SOGGA11 run on cubic CoMnPtSn (space group F-43m, cubic) (remark: without LO-TO splitting) finished: highest optical phonon frequency at Γ = 185 cm⁻¹
WC run on tetragonal Ba2OSc2Sn2 (space group I4/mmm, tetragonal) (remark: doubtful) finished: refractive index at a wavelength of 589 nm = 2.788
DD-r²SCANH run on MgSbSe2I (space group C2/m) finished: theoretical band-gap energy = 2.07 eV
vdW-DF run on HfZrVSe6 (space group R3) finished: total magnetic moment per atom = 0.13 μ_B/atom
MACE-MPA-0 (machine-learned potential) run on monoclinic AgCuSe4Y2 (space group Pm, monoclinic) finished: V/N = 25.3 Å3/atom
LDA run on orthorhombic CaCo2GaY (space group Imm2, orthorhombic) (remark: doubtful: it includes the strain energy of another functional's geometry) finished: E_form = -0.28 eV per atom
r²SCAN run on CuAlS2 (space group Pmn21) finished: calculated density = 3.472 g/cm3, average nearest-neighbor distance ⟨d_NN⟩ = 2.220 Å; vs experiment: CuAlS2 (I-42d): density = 3.45 g/cm³
r²SCAN run on monoclinic CuSScSe (space group C2/m, monoclinic) finished: V/N = 19.6 Å3/atom
MACE-MPA-0 (machine-learned potential) run on orthorhombic Co5NbRuW (space group Pmm2, orthorhombic) finished: V/N = 12.4 Å3/atom
HSE06 run on Co7Ni5 (space group Pmm2), +3% uniaxial strain along [001], other dimensions held (remark: doubtful: the cell isn't fully relaxed) finished: total magnetic moment per atom = 1.63 μ_B/atom
r²SCAN run on trigonal Mo6NbTaTi (space group P312, trigonal), ε_biax = -1.5% in the (0001) plane finished: cell parameter a = 7.622 Å, c = 2.859 Å, calculated density = 10.36 g/cm3, average nearest-neighbor distance ⟨d_NN⟩ = 2.694 Å, shortest Mo–neighbor distance in the first coordination shell = 2.679 Å, maximum first-shell Mo–neighbour separation r_max = 2.859 Å
PBEsol+DMFT run on orthorhombic B4NbZr2 (space group Immm, orthorhombic) finished: theoretical band-gap energy = 0.00 eV
optB88-vdW run on Mg5Sc3 (space group Cmmm) finished: DOS within ~0.2 eV of E_F = 0.897 states/eV per atom
HSE06 run on trigonal BaPb2Te3 (space group P-3m1, trigonal), ε_biax = +1% in the (0001) plane finished: cell parameter a = 4.776 Å, c = 11.48 Å, calculated density = 6.842 g/cm3, average nearest-neighbor distance ⟨d_NN⟩ = 3.330 Å, shortest Pb–neighbor distance in the first coordination shell = 3.301 Å, maximum first-shell Pb–neighbour separation r_max = 3.303 Å
MACE-MPA-0 (machine-learned potential) run on LaCrO4 (space group C2/c) finished: Hill-averaged shear modulus G_H = 39.54 GPa, Hill Young's modulus E_H = 106.8 GPa, Poisson's ratio (Hill) = 0.350, polycrystalline longitudinal sound velocity = 5.795 km/s, v_t (polycrystal) = 2.780 km/s, Debye temperature derived from elastic moduli = 388.1 K
PET-OMat-S (machine-learned potential) run on Sn2Ge3Se2Te3 (space group Imm2) (remark: without LO-TO splitting) finished: highest optical phonon frequency at Γ = 173 cm⁻¹
r²SCAN run on B1 SZn, ε_biax = -2.4% in the (001) plane finished: DOS within ~0.2 eV of E_F = 0.085 states/eV per atom, strain energy = 10.65 meV per atom, mean in-plane stress σ_∥ (positive = tensile) = -4.656 GPa
r²SCAN run on cubic Br6Rb3Sb (space group Fm-3m, cubic) finished: cell parameter a = 11.98 Å, calculated density = 3.314 g/cm3, average nearest-neighbor distance ⟨d_NN⟩ = 3.120 Å, shortest Br–neighbor distance in the first coordination shell = 2.788 Å, maximum first-shell Br–neighbour separation r_max = 2.788 Å
LDA run on tetragonal As2CsMg4P (space group P4/mmm, tetragonal) finished: V/N = 24.6 Å3/atom
r²SCAN run on tetragonal Nb4TaW5 (space group P4/mmm, tetragonal) finished: cell parameter a = 3.227 Å, c = 16.13 Å, calculated density = 14.55 g/cm3, average nearest-neighbor distance ⟨d_NN⟩ = 2.793 Å
r²SCAN run on trigonal CdO6SeTi (space group P-31c, trigonal) finished: calculated density = 5.339 g/cm3, average nearest-neighbor distance ⟨d_NN⟩ = 1.879 Å, cell parameter a = 5.015 Å, c = 9.573 Å, avg. NN distance at the Se site (6 neighbors) = 1.803 Å
r²SCAN+D3(BJ) run on trigonal Al3As4In3Sb2 (space group P3m1, trigonal) finished: theoretical smallest direct gap = 0.531 eV
PBEsol+DMFT run on monoclinic C2Cr3HfN2 (space group C2/m, monoclinic) finished: largest long-lived d-shell local moment in the paramagnetic state = 0.491 μB, highest instantaneous on-site magnetic moment of the d electrons = 1.957 μB, mass enhancement m*/m = 1.550
PBEsol run on FePt3Ni2 (space group P1), Cm order finished: total magnetic moment per atom = 0.89 μ_B/atom
PBEsol run on CsEuTe2 (space group P63/mmc), -1.2% uniaxial strain along [0001] finished: total magnetic moment per atom = 1.51 μ_B/atom
WC run on hexagonal Fe2N6Y (space group P6/mmm, hexagonal) (remark: doubtful: it includes the strain energy of another functional's geometry) finished: E_form = -0.19 eV per atom
SevenNet-l3i5+D3(BJ) (machine-learned potential) run on tetragonal Ag4F2Se (space group I4/mmm, tetragonal) (remark: without LO-TO splitting) finished: highest optical phonon frequency at Γ = 390 cm⁻¹
v2-sregTM run on cubic Fe3Rh (space group Fm-3m, cubic) finished: total magnetic moment per atom = 2.31 μ_B/atom; vs experiment: Fe0.75Rh0.25 (alloy): saturation moment per atom = 2.39 μB (0 K)
r²SCAN+D3(BJ) run on triclinic C6H16O4P2 (space group P-1, triclinic) finished: average electron effective mass = 1.09 m₀
r²SCAN run on tetragonal CdN2Ti (space group I-42d, tetragonal) finished: bulk modulus K = 151 GPa
PET-OMat-S (machine-learned potential) run on orthorhombic FeSi2Ti2 (space group Immm, orthorhombic), sheared by +4.5% between the [001] and [010] axes finished: strain energy = 10.51 meV per atom, τ_shear = 5.355 GPa
HSE06 run on NbMoCr3C2 (space group Cm) (remark: doubtful: the average over energy may be far from the value at the Fermi level itself, and can even change the other way) finished: DOS within ~0.2 eV of E_F = 0.392 states/eV per atom